Simulation summary

optB88-vdW run on HfZrB4 (P6/mmm), (11-20) surface, 4.7 Å film (remark: doubtful: it includes the strain energy of another functional's geometry) finished: E_surf = 3.57 J/m^2
hybrid DFT (HSE06) run on SrLaTeSe(11-20) surface (No. 160), 6.6 Å thick film (remark: doubtful: it includes the strain energy of another functional's geometry) finished: E_surf = 0.71 J/m^2
DFT (PBEsol) run on PdNiSn4(101) surface (No. 123), 7.3 Å thick film finished: E_surf = 0.68 J/m^2
SOGGA run on NbWMo2C2(001) surface (No. 4), 6.1 Å thick film (remark: doubtful: it includes the strain energy of another functional's geometry) finished: E_surf = 3.69 J/m^2
hybrid DFT (HSE06) run on Pt2Pd3Cu(110) surface (No. 123), 7.8 Å thick film (remark: doubtful: it includes the strain energy of another functional's geometry) finished: E_surf = 1.62 J/m^2
r2SCAN+D3(BJ) run on CaCuSn(10-10) surface (No. 189), 19.1 Å thick film finished: E_surf = 1.20 J/m^2
MACE-MPA-0 (machine-learned potential) run on Hf3ZrIn3 (P63/m), (0001) surface, 12.5 Å film finished: E_surf = 1.09 J/m^2
DFT (r2SCAN) run on MgRh2Bi4(10-11) surface (No. 166), 3.9 Å thick film finished: E_surf = 0.54 J/m^2
DFT (r2SCAN) run on Nb3Ge2(100) surface (No. 127), 10.2 Å thick film finished: E_surf = 2.22 J/m^2
DFT-LDA run on MnPt2Sn4(10-11) surface (No. 166), 11.1 Å thick film (remark: doubtful: it includes the strain energy of another functional's geometry) finished: E_surf = 1.10 J/m^2
DFT (PBEsol) run on cubic barium fluoride(110) surface (No. 225), 10.9 Å thick film finished: E_surf = 0.45 J/m^2 [observed: BaF2 (Fm-3m): surface energy = 0.28 J/m² (single crystal, solid-vapour)]
EAM (force field) run on Ni2Cu(001) surface (No. 15), 6.1 Å thick film finished: E_surf = 1.63 J/m^2
MACE-MPA-0 (machine-learned potential) run on Ti2Ge(101) surface (No. 129), 9.7 Å thick film finished: E_surf = 2.19 J/m^2
DFT (r2SCAN) run on Cs4BeP2(10-10) surface (No. 166), 8.6 Å thick film finished: E_surf = 0.30 J/m^2
BEEF-vdW run on Sc3Co2Pd(110) surface (No. 123), 4.4 Å thick film (remark: doubtful: it includes the strain energy of another functional's geometry) finished: E_surf = 1.46 J/m^2
r2SCAN+D3(BJ)-ATM run on Ti2TaNb8(100) surface (No. 12), 11.6 Å thick film finished: E_surf = 2.60 J/m^2